Computed values

Crystal, Space group, System, Functional, Remark, Result
cubic IrAl, Pm-3m, off-center substitutional N at the Ir site, PBEsol + defect scattering theory, not checked against measurements; may not be converged with the cell's size; spin-orbit coupling would change it, residual resistivity in the dilute limit 17.8 μΩ cm per at.%
amorphous Al2O3 between TiN(001) electrodes with 5.2 more O per nm², -, N atom (bonded to 1 N at 1.35 Å and 3 Ti at 1.94 to 2.20 Å; bonded to the added N; in the electrode's outer plane) at interstitial N (1.0 Å outside the electrode's outer plane) in a stack, r2SCAN ΔSCF, "atoms' shifts narrowly missed their lab check; one small model of the interface; the stack has a lower, rebuilt form; includes a wider rearrangement of the stack; atoms move off their sites", "core-level N 1s binding energy (from the Fermi level, calibrated to one measured line) 397.95 eV; core-level N 1s binding-energy shift (relative to the mean line inside the electrode without the defect) 0.66 eV"
amorphous Si3N4 with 4.3×10¹⁴ cm⁻² NH2 and 4.3×10¹⁴ cm⁻² NH, -, "tricarbonyl(cycloheptatriene)molybdenum adsorbed on a full inhibitor layer of butanal (bound by butanal → C4H8O*; 0.9 per nm²), surface cell area 1.16 nm², p = 10 Pa", transition-state theory on rev-vdW-DF2//r2SCAN+rVV10, not checked against measurements; one patch of a glass that a learned potential made; the slab has a lower form; with estimated vibrations, "log10 of the equilibrium fractional coverage by the intact molecule, ignoring reactions (250 °C) -7.0"
gaseous TeOBr2, -, name: dibromooxotellurium, ωB97X-D3(BJ), -, Te-O distance 1.765 Å; Te-Br distance (center to ligand) 2.476 Å; Br-Te-Br angle 96 degrees; Br-Te-O angle 104 degrees
gas-phase ion-pair formation e⁻ + SeH(NHMe) → SeH⁻ + NHMe⁺ (rearranged) + e⁻, -, -, CCSD(T)//ωB97X-D3(BJ), not checked against measurements, thermochemical threshold energy at 0 K 6.03 eV
α-PbO2 phase of TiO2 with 1 Mg substituting for Ti and 2 F for O per 16-formula-unit cell, -, "fully optimized lattice, most stable atomic arrangement found", HSE06 on r2SCAN+rVV10 geometries, the same calculation in r2SCAN+rVV10 missed its lab check; these methods wrongly put other TiO2 phases below rutile; the α-PbO2-type cell's phonons weren't tested, energy relative to the rutile phase 2.0 meV per formula unit
wet-etch step in which aqueous OH⁻ cleaves the SiC or SiCO model cluster Si(OH)3-CH2SiH3 at the Si-C bond, -, "1 further explicit water, etchant at 1 mol/L, associative path", DLPNO-CCSD(T)/CBS//B3LYP-D4 plus ωB97M-V/SMD solvation, "this method missed its lab check; with so few waters the separated reactants lie too high, so the etchant seems too reactive", "Gibbs energy barrier at 25 °C (largest rise from the reactants or any minimum reached first) 89.2 kJ/mol; log10 of the Eyring rate per bond in s⁻¹ (25 °C, 1 mol/L of etchant) -2.8"
single Cu adatom on Mo(110) with W in a quarter of its top layer, -, -, transition-state theory on PBEsol with r2SCAN+rVV10's prefactor, not checked against measurements; the added element's arrangement is assumed, rate per path of hopping in the easiest direction (25 °C) 2.6e+06 s⁻¹; rate per path of hopping in the easiest direction (100 °C) 3.6e+07 s⁻¹; rate per path of hopping in the easiest direction (250 °C) 7.2e+08 s⁻¹; rate per path of hopping in the easiest direction (400 °C) 3.8e+09 s⁻¹
gas-phase reaction Cu(nacnac)(SMe2) → Cu(nacnac) + Me2S, -, "nacnac: N,N'-dimethyl-2,4-pentanediiminato", r2SCAN-D4//PBE0-D3(BJ), this method missed its lab check, bond dissociation enthalpy at 298 K 111.3 kJ/mol
amorphous Ga-Zn oxide (Ga:Zn = 1:1), -, "O atom (bonded to 3 Ga; 3.05 Å from the defect) at an O vacancy holding one H (charge -1; as H on metal; the missing O was bonded to 2 Ga and 1 Zn; nearest metals Ga at 1.9 Å, Zn at 1.9 Å, Ga at 2.4 Å, Zn at 3.2 Å and Ga at 3.3 Å)", DFT-r2SCAN, "not checked against measurements; a learned potential made the glass; metals trap two of the electrons, and in HSE06 such forms are almost never as stable as charge +1; without the cell's charged background, about 0.2 eV higher per unit of positive charge; with the core hole its sign may differ", initial-state O 1s binding-energy shift (relative to its element's mean in the defect-free film) 0.27 eV; initial-state O 1s binding-energy shift (relative to the same atom without the defect) 0.02 eV
monoclinic HfO2(010) between Mo(110) electrodes, -, O atom (bonded to 3 Hf at 2.02 to 2.17 Å; 4.4 Å into the monoclinic HfO2(010) from the electrode's outer plane) in a stack, PBEsol ΔSCF on r2SCAN geometries, atoms' shifts narrowly missed their lab check; one small model of the interface; the oxide's binding energies are probably too high, "core-level O 1s binding energy (from the Fermi level, calibrated to one measured line) 530.87 eV"
"vacancy-compensated Ba-doped ZrO2 (monoclinic, P21/c) with 3.12% Ba on cation sites and 1.56% vacancies on O sites", -, "epitaxially strained to the (001) plane of the polar phase at +1% biaxial strain, in its own lowest-energy orientation, single Zr31BaO63 SQS", r2SCAN+rVV10, not checked against measurements, calculated band gap (counting any defect levels) 4.18 eV
wurtzite GaN with Sr on 16.7% of the cation sites and Ge on 16.7% of the cation sites, -, "stress-free, one quasi-random Ga32Sr8Ge8N48 cell", r2SCAN+rVV10, -, effective coordination number of Ga 3.8; mean bond length of Ga 1.955 Å; effective coordination number of Sr 4.2; mean bond length of Sr 2.410 Å; effective coordination number of Ge 3.8; mean bond length of Ge 1.884 Å
4H-SiC, P63mc, "Fe migration by the interstitial mechanism, path: the lowest for long-range travel within one plane, charge +2", DFT-r2SCAN, a change of spin could lower the barrier; not checked against measurements, migration barrier 2.47 eV
β-gallium oxide, -, interstitial As atom (As_i), DD-RSH-CAM, a lower state may be missing; this method missed its lab check, highest stable charge 5 e; lowest stable charge -1 e
c-silicon, -, "As substitutional (As_Si), q = +1, n_def = 1 × 10²⁰ cm⁻³, no scattering by free carriers", PBEsol (partly with r2SCAN force constants) + T-matrix and Boltzmann transport, the same calculation in r2SCAN missed its lab check on dopants that give free carriers, mean phonon-defect scattering rate (1 THz) 0.10 ns⁻¹; mean phonon-defect scattering rate (1.5 THz) 0.63 ns⁻¹; mean phonon-defect scattering rate (2 THz) 2.9 ns⁻¹; mean phonon-defect scattering rate (3 THz) 72 ns⁻¹; mean phonon-defect scattering rate (4 THz) 57 ns⁻¹; mean phonon-defect scattering rate (6 THz) 34 ns⁻¹
InGaZnO4 in the amorphous phase, -, "O atom (neighbours Zn at 1.95 Å (which has 4 O), Zn at 1.98 Å (3 O), In at 2.08 Å (5 O), Zn at 2.23 Å (5 O); 2.74 Å from the defect) at an O vacancy holding one H (charge -1; as H on metal; the missing O was bonded to 2 In, 1 Ga and 1 Zn; nearest metals In at 1.6 Å, In at 2.0 Å, Zn at 2.2 Å, Ga at 3.3 Å and Ga at 3.4 Å)", HSE06 on r2SCAN geometries, "such values missed their lab check; a learned potential made the glass; metals trap two of the electrons, and in HSE06 such forms are almost never as stable as charge +1", quadrupole coupling C_Q of ¹⁷O 2.34 MHz; field-gradient asymmetry η 0.78
amorphous HfO2 with 6.7×10¹⁴ OH/cm², -, "(cyclopentadienyl)tris(dimethylamido)hafnium adsorbed on a full inhibitor layer of acetic acid (bound by AcOH + OH* → C2H3O2* + H2O; 6.7 per nm²), A = 1.19 nm² per cell", r2SCAN+rVV10, not checked against measurements; one patch of a glass that a learned potential made, molecular adsorption energy (negative if bound) -0.96 eV
reaction of H2O2 with Si(OSiH3)2(OH)–OSiH3 (model compound for SiO2) in water that cleaves the Si–O linkage but not the reagent's O–O bond, -, "microsolvated by 3 extra waters, 1 mol/L etchant, associative route, not the most favorable path found", LC-ωPBE-D3(BJ)/SMD//B3LYP-D4, this method missed its lab check, Gibbs energy barrier at 25 °C (largest rise from the reactants or any minimum reached first) 92.3 kJ/mol
alpha-alumina, R-3c, "Sc atom occupying an Al lattice site (Sc_Al), neutral, defect concentration 1 × 10²⁰ cm⁻³", r2SCAN + T-matrix and Boltzmann transport, this method missed its lab check, lattice thermal conductivity at 300 K (perpendicular to c) 34.4 W/(m K); lattice thermal conductivity at 300 K (along c) 34.8 W/(m K)
OH-terminated α-quartz SiO2(0001) with 9.7 OH nm⁻² as geminal silanols, -, "reacted HfCp(NMe2)3 (turned into C11H25HfN3 (with H2 from the slab, on O)), adsorbed at a surface density of 0.70 × 10¹⁴ per cm²", r2SCAN on r2SCAN+rVV10 geometries, other products may be lower, shift of the vacuum level by the adsorbate (relative to the adsorbate-free surface) -1.59 eV
amorphous Al2O3 on amorphous In3GaZn2O8, -, In atom (bonded to 4 O at 2.03 to 2.12 Å; 3.5 Å from the defect's centre; 4.9 Å into the amorphous In3GaZn2O8 from the interface) at an O vacancy with added 2 H (charge +2; 2.0 Å into the amorphous In3GaZn2O8 from the interface) in a stack, r2SCAN ΔSCF on HSE06 geometries, atoms' shifts narrowly missed their lab check; one small model of the interface; includes a wider rearrangement of the stack; the passivant doesn't stay bonded at the defect, core-level In 3d binding-energy shift (relative to the same atom without the defect) 0.96 eV
gaseous Si(CH2SiMe3)Cl3, -, -, PBE0-D3(BJ), -, dipole moment 2.62 D; HOMO energy -8.54 eV; calculated HOMO-LUMO gap 8.11 eV; zero-point energy 378.6 kJ/mol; standard entropy at 298 K 504 J/(mol K); harmonic wavenumber of the strongest infrared band 859 cm-1
the reaction AlH3F* → AlH2F* + H* on Al-terminated Al3Ta(110), -, -, optB88-vdW//rev-vdW-DF2, this method puts whole depositions too far uphill, reaction energy (each species adsorbed separately) 0.05 eV
Pca2_1 Hf0.5Zr0.5O2:Y with 6.25% Y on the cation sublattice and 1.56% compensating plus 3.12% uncompensated V_O on the O sublattice, -, "zero stress, one Hf15Zr15Y2O61 SQS supercell, coherent switching, oxygen moving across the cation planes, Pbcm pathway", DFT-r2SCAN, the same calculation in r2SCAN+rVV10 missed its lab check; real films switch at far lower fields, intrinsic coercive field from the path's steepest slope (forward) 16.6 MV/cm; intrinsic coercive field from the path's steepest slope (backward) 15.3 MV/cm
filled skutterudite LaRu4Sb12, -, r2SCAN-relaxed structure, r2SCAN with spin–orbit coupling, -, product ρλ of resistivity and mean free path (constant mean free path) 38.8 ×10⁻¹⁶ Ω m²
bixbyite In2O3, Ia-3, "Sb on In's site, charge +2, on the In site with 6 O at 2.18 Å, atom: O with 1 Sb at 2.01 Å and 3 In at 2.22 to 2.33 Å, 2.0 Å from the defect", r2SCAN ΔSCF, such values missed their lab check, core-level O 1s binding-energy shift (relative to the perfect crystal) 1.38 eV; initial-state part of the O 1s shift (relative to the perfect crystal) 1.35 eV; final-state (screening) part of the O 1s shift (relative to the perfect crystal) 0.03 eV
amorphous TiO2 with 4.1 OH per nm², -, "reaction [C2H5O]* + HfCl4 → Cl* + [C2H5O]HfCl3 at a full inhibitor layer of ethanol (bound by EtOH + OH* → C2H5O* + H2O; 4.1 per nm²), less one molecule per cell,, 1.46 nm² cell, gas at 10 Pa", transition-state theory on HSE06-D3(BJ)//r2SCAN+rVV10, "not checked against measurements; a higher saddle may lie on the way; in the adsorbed product the ligand only bridges to the surface; no saddle was found; one patch of a glass that a learned potential made; the product can fall back, so it assumes a further step that takes 1 s; the products lie above the transition state; with estimated vibrations", "log10 of the net rate per site in s⁻¹, ignoring competing reactions (150 °C) -2.1; log10 of the net rate per site in s⁻¹, ignoring competing reactions (250 °C) 0.2; log10 of the net rate per site in s⁻¹, ignoring competing reactions (350 °C) 3.2"
tetragonal Mg2Rh, I4/mmm, r2SCAN-relaxed structure, LAK + Boltzmann transport with a constant mean free path, the same calculation in r2SCAN missed its lab check, ordinary weak-field Hall coefficient at 295 K (negative if electron-like) (field along a) 0.750 ×10⁻¹⁰ m³/C; ordinary weak-field Hall coefficient at 295 K (negative if electron-like) (field along c) 3.41 ×10⁻¹⁰ m³/C; ordinary weak-field Hall coefficient at 295 K (negative if electron-like) (averaged over directions) 1.64 ×10⁻¹⁰ m³/C
interfacial Pd in the coincidence cell of Cu(111) on Ta-terminated trigonal Ta2N(0001), -, "substituting at the most open Cu lattice site, areal density one solute per 0.72 nm², 13:9 cell matching, rotation angle 13.9°, Ta2N in-plane strains of -1.2% and -1.2%", DFT-r2SCAN, "not checked against measurements; an idealized interface, with no sites tried inside the Ta2N", segregation energy from a substitutional site in bulk Cu (negative if bound) -0.05 eV
amorphous In-Zn oxide (In:Zn = 1:3), -, "In atom (bonded to 6 O; to 5 O without the defect; 2.47 Å from the defect) at interstitial H (charge -1; as a hydroxyl; nearest metals Zn at 2.4 Å, In at 2.5 Å, Zn at 2.6 Å, In at 2.6 Å and Zn at 2.8 Å)", LAK on r2SCAN geometries, "such values missed their lab check, which had only other elements; a learned potential made the glass; metals trap two of the electrons, and in HSE06 such forms are almost never as stable as charge +1; includes a lasting rearrangement of the glass", quadrupole coupling C_Q of ¹¹⁵In 132 MHz
gas-phase reaction NbCl5 + SiH4 → NbHCl4 + SiH3Cl, -, -, CCSD(T)//PBE0-D3(BJ), not checked against measurements, reaction enthalpy at 298 K 16.1 kJ/mol